{"compound": "Ga1 Hf1 Pd1 Ru1", "space_group": "I-4m2, tetragonal", "method": "r2SCAN", "E_f [eV/atom]": -0.69}
{"compound": "Al3 In1 Ir4 Rh4 Zn4", "space_group": "P-42m, tetragonal", "method": "r2SCAN", "E_f [eV/atom]": -0.64}
{"compound": "Co5 Mn4 Ni1", "space_group": "P4/mmm, tetragonal", "method": "HSE06", "remark": "doubtful: the cell isn't fully relaxed", "E_f [eV/atom]": -0.11}
{"compound": "As4 Cr1 Mo1", "space_group": "Cm, monoclinic", "method": "PBEsol", "E_f [eV/atom]": -0.25}
{"compound": "HfZr4Ag", "space_group": "P4/mmm", "method": "r2SCAN", "E_f [eV/atom]": -0.01}
{"compound": "Mo2Se3Te", "space_group": "P2/m", "system": "sheet, 1 layer", "method": "LDA", "remark": "doubtful: it includes the strain energy of another functional's geometry", "E_f [eV/atom]": -0.57}
{"compound": "F6 Re1 Sr1", "space_group": "Fm-3m, cubic", "method": "HSE06", "E_f [eV/atom]": -3.00}
{"compound": "Au1 Ba2", "space_group": "Fd-3m, cubic", "method": "SevenNet-0 (machine-learned potential)", "E_f [eV/atom]": -0.62}
{"compound": "sodium peroxide (NaO)", "space_group": "Cmce, orthorhombic", "method": "r2SCAN+D3(BJ)-ATM", "E_f [eV/atom]": -1.23, "experimental value": "Na2O2 (P-62m): formation enthalpy -504.6 kJ/mol (298 K)"}
{"compound": "Ag1 Ga1 Zn1", "space_group": "P3m1, trigonal", "method": "PET-OMat-S (machine-learned potential)", "E_f [eV/atom]": -0.01}
{"compound": "Ga4 Hf1 Zn2 Zr1", "space_group": "I4/mmm, tetragonal", "method": "r2SCAN-L", "E_f [eV/atom]": -0.42}
{"compound": "Au2 Nb1", "space_group": "P6/mmm, hexagonal", "method": "HSE06", "remark": "doubtful: it includes the strain energy of another functional's geometry", "E_f [eV/atom]": -0.14}